First-principles data

crystal, space group, method, net magnetic moment μ [μB/atom]
B19 WIr, -, DFT-r2SCAN, 0.00
Ti₂CdC, P6₃/mmc, DFT-PBEsol, 0.00
Be₁₂BC₅, P4/mmm, DFT-r2SCAN, 0.00
Ir₆Sn₅Bi, P6̄, DFT-r2SCAN, 0.00
Sr2AlIrSbO3, P4/nmm, DFT-r2SCAN, 0.00
Ir₂Si₃S₃, R3̄, r2SCAN+rVV10, 0.00
Cu₄Mg₂HfTiO₈, C2, DFT-HSE06, 0.00
AgGaS₂ (silver gallium sulfide), Pmc2₁, DFT-r2SCAN, 0.00
BaInBrF, Cmcm, DFT-r2SCAN, 0.00
Na₂ZnSiO₄ (sodium zinc orthosilicate), C222₁, DFT-r2SCAN, 0.00
Li6SnGe, P4/mmm, DFT-PBEsol, 0.00
La₃Au₃BiSb₃, R3m, DFT-HSE06, 0.00
Li₄CuAgSb₂, I4̄2d, r2SCAN+rVV10, 0.00
Y₃Pd₇Au₂, Cmmm, DFT-r2SCAN, 0.00
X2 phase yttrium orthosilicate, -, DFT-r2SCAN, 0.00
AlHf₃S₆, C2/m, r2SCAN+rVV10, 0.00